DFT results

| compound | space group | case | functional | remark | heat of formation [eV/atom] | experiment |
|---|---|---|---|---|---|---|
| TaWCo6 intermetallic | No. 187 | - | PBEsol | - | -0.2 | - |
| NbS2 | P63/mmc | - | LDA | - | -1.3 | NbS2 (phase not stated): formation enthalpy = -356 kJ/mol (298.15 K) |
| tantalum phosphide (Ta5P6) | No. 193 | - | vdW-DF-C09 | doubtful: it includes the strain energy of another functional's geometry | -0.6 | - |
| Pb2Hg2S3Se | No. 156 | - | rev-vdW-DF2 | doubtful: it includes the strain energy of another functional's geometry | -0.3 | - |
| Ag3Cu3Sn2 intermetallic | No. 6 | - | PBE | - | 0.0 | - |
| Cd2HfPbO6 | I4/m | - | RPBE | doubtful: it includes the strain energy of another functional's geometry | -1.4 | - |
| iridium nickel silicide (IrNi3Si4) | No. 6 | - | r²SCAN | - | -0.5 | - |
| In2GaSe3 | Immm | - | PET-MAD-S 1.6 (machine-learned potential) | - | -0.5 | - |
| Al2Se2Te | No. 166 | - | LDA | doubtful: it includes the strain energy of another functional's geometry | -0.6 | - |
| Zr4CN3 | No. 65 | - | PBE | doubtful: it includes the strain energy of another functional's geometry | -1.6 | - |
| bismuth(III) oxide (Bi2O3) | No. 43 | - | PBEsol | - | -1.2 | Bi2O3 (P21/c): formation enthalpy = -573.9 kJ/mol |
| gallium aluminum antimonide (Ga2AlSb3) | No. 9 | - | r²SCAN | - | -0.2 | - |
| Fe2CoPtNi8 intermetallic | No. 38 | - | PBEsol | - | -0.1 | - |
| scandium strontium tantalum oxide (ScSr2TaO6) | No. 25 | - | MACE-MPA-0 (machine-learned potential) | - | -3.3 | - |
| Ti2MoRu3Si3 | Amm2 | - | PBEsol | - | -0.7 | - |
| indium gallium aluminum oxide (InGaAl2O6) | No. 146 | - | MACE-MPA-0 (machine-learned potential) | - | -2.5 | - |
| scandium gold titanium oxide (ScAuTi2O6) | No. 121 | - | r²SCAN | - | -2.7 | - |
| MoRuGe2 | P21 | - | PET-OMAD-S (machine-learned potential) | - | -0.2 | - |
| barium zirconium telluride (Ba3Zr2Te7) | No. 139 | - | SevenNet-0 (machine-learned potential) | - | -1.3 | - |
| Cr2Nb2C3Si | P3m1 | - | LDA | - | -0.2 | - |
| Al2AsP | No. 156 | P3m1 ordering, 17% unlike pairs | LDA | - | -0.5 | - |
| aluminum indium oxide (AlInO3) | No. 161 | - | PBE | doubtful: it includes the strain energy of another functional's geometry | -2.1 | - |
| Ta3Mo2 | Fmmm | - | AM05 | doubtful: it includes the strain energy of another functional's geometry | -0.1 | - |
| Cu2NiPbS4 | I-4 | - | SevenNet-0 (machine-learned potential) | - | -0.2 | - |